According to DFT (r2SCAN), Ca3In4Sn in Cmcm has a 5s-projected electron count per In site in the occupied bands of 1.2, a centroid of the occupied In 5s PDOS (E_F = 0) of -6.21 eV, a 5p-projected electron count per In site in the occupied bands of 2.5, a centroid of the occupied In 5p PDOS (E_F = 0) of -2.95 eV, a 5s-projected electron count per Sn site in the occupied bands of 1.5 and a centroid of the occupied Sn 5s PDOS (E_F = 0) of -7.50 eV. At the r2SCAN+rVV10 level, RbUI4 in C2/m shows an atomic volume of 47.5 Å^3/atom. At the DFT (r2SCAN) level, orthorhombic Ca3Mg2Pt3In intermetallic in Amm2 shows an electric field gradient V_zz at Mg of -0.69 ×10²¹ V/m², a η_Q(Mg) of 0.78, an abs(C_Q) for Mg of 3.33 MHz, a highest pure quadrupole resonance frequency of magnesium of 0.913 MHz, an electric field gradient V_zz at In of -4.39 ×10²¹ V/m² and a η_Q(In) of 0.83. According to r2SCAN+rVV10, monoclinic C6H5N3O in P21/c has a mean net atomic charge of C from Bader analysis of 0.65 e, a mean net atomic charge of H from Bader analysis of 0.29 e, a mean net atomic charge of O from Bader analysis of -1.26 e and a mean net atomic charge of N from Bader analysis of -1.35 e. According to DFT (r2SCAN), rhombohedral Th2Ni7 intermetallic in R-3m has a mean net atomic charge of Th from Bader analysis of 1.48 e and a mean net atomic charge of Ni from Bader analysis of -0.42 e. According to DFT (r2SCAN), monoclinic K2YBiTe4 (potassium yttrium bismuth telluride) in P2/m has a band gap E_g neglecting spin-orbit coupling (r2SCAN) of 1.96 eV. At the DFT (r2SCAN) level, tetragonal ZrPd2Au intermetallic in I4/mmm shows an electric field gradient V_zz at Zr of -2.06 ×10²¹ V/m², a η_Q(Zr) of 0.00, an abs(C_Q) for Zr of 8.77 MHz, a highest pure quadrupole resonance frequency of zirconium of 2.63 MHz, an electric field gradient V_zz at Pd of 1.65 ×10²¹ V/m² and a η_Q(Pd) of 0.00. According to r2SCAN+rVV10, LiUI4 in C2/m has a magnetization M of 0.00 μB/atom.